| Crystal | System | Functional | Remark | Result |
|---|---|---|---|---|
| Cu(111) (clean) vs. a-HfO2 (6.7 OH nm⁻²) | initial uptake of (cyclopentadienyl)tris(dimethylamido)hafnium after the inhibitor butylphosphonic acid (100 Pa; a full layer wherever it stays), precursor supplied at 10 Pa | transition-state theory on r2SCAN+rVV10 (no better than guessing on published processes) | this method missed its lab check on sticking probabilities; first steps on ideal surfaces, not a film's selectivity; one patch of a glass that a learned potential made; the limits are for a further step that takes 1 s or no time; this approach missed its lab check on selectivity; uptake on Cu(111) is rough; uptake on HfO2 is rough | lower limit of log_10[R_uptake(Cu(111))/R_uptake(HfO2)] at 150 °C -45.8; lower limit of log_10[R_uptake(Cu(111))/R_uptake(HfO2)] at 250 °C -36.5; lower limit of log_10[R_uptake(Cu(111))/R_uptake(HfO2)] at 350 °C -29.9; upper bound of log_10(r_Cu(111)/r_HfO2), r = uptake rate, at 150 °C -12.3; upper bound of log_10(r_Cu(111)/r_HfO2), r = uptake rate, at 250 °C -9.1; upper bound of log_10(r_Cu(111)/r_HfO2), r = uptake rate, at 350 °C -6.9 |
| SiMe3F adsorbed on Si(111), with one H on each top Si atom | coverage 0.87 per nm², intact | r2SCAN+rVV10 | - | minimum nonbonded H(ads)···H(surf) distance 2.46 Å |